DFT results

| Formula | Symmetry | System | Functional | Remark | Highest zone-center phonon frequency [cm⁻¹] |
|---|---|---|---|---|---|
| SbO2IF8 | P21/c | at 2 GPa | rVV10 | without LO-TO splitting | 742 |
| Ag8Zr | I4/mmm | - | GFN1-xTB (tight binding) | without LO-TO splitting | 147 |
| Nb3S2 | I4/mmm | - | rVV10 | without LO-TO splitting | 312 |
| Ta4Al23 | P63/mmc | - | DFT (r2SCAN) | without LO-TO splitting | 436 |
| YAg2Si2 | I4/mmm | - | PET-OMAD-S (machine-learned potential) | without LO-TO splitting | 497 |
| Ta6MoCo5 | Immm | - | SevenNet-0 (machine-learned potential) | not the ground state; without LO-TO splitting | 158 |
| CoAu3 | I4/mmm | - | DFT (LDA) | not the ground state; without LO-TO splitting | 185 |
| Ag2HfSe3 | Cmc21 | - | MACE-MPA-0 (machine-learned potential) | without LO-TO splitting | 234 |